Calculated properties

Compound, Theory, Remark, E_c − E_F at the interface [eV], E_F − E_v at the interface [eV]
NiGe(101) (Pnma)/InSe(0001) (R3m) interface, r2SCAN+rVV10 with HSE06 band edges, this method failed a lab check: a barrier's change between two metals on one substrate, 0.205, 0.919
Li in contact with CdTe(001), r2SCAN with HSE06 band edges, this method failed a lab check: a barrier's change between two contacts on one III–V crystal; this method failed a lab check: a barrier's change between two nitrides or other such compounds on Si or Ge, -0.555, 1.80
TiRu(110) (Pm3̄m)/Bi₂Sn₂O₇(110) (Fd3̄m) interface, r2SCAN+rVV10 with HSE06 band edges, this method failed a lab check: a barrier's change between two metals on one substrate, 0.646, 2.86
VN(100) (Fm3̄m)/CuGaO₂(011̄2) (R3̄m) interface, r2SCAN+rVV10 with HSE06 band edges, this method failed a lab check: a barrier's change between two metals on one substrate, 0.863, 1.58